Simulation summary

| compound | symmetry | system | lab value | functional | strong-absorption edge at α = 10 × 10⁴ cm⁻¹ [eV] | power reflection coefficient at 589 nm [%] | refractive index at a wavelength of 589 nm | Im(ñ) at 589 nm | refractive index at a wavelength of 193 nm | Im(ñ) at 193 nm |
|---|---|---|---|---|---|---|---|---|---|---|
| Pb3ZnS4 | P-43m | - | - | hybrid DFT (HSE06) | 2.432 | 23.91 | 2.913 | 0.011 | 1.383 | 2.055 |
| 2H-gallium monoarsenide | - | +3.6% shear, axes [0001] and [1-100] | unstrained GaAs (F-43m): refractive index 3.6 (at 1-2 THz) | v2-sregTM | 2.244 | 37.39 | 4.122 | 0.313 | 1.072 | 2.645 |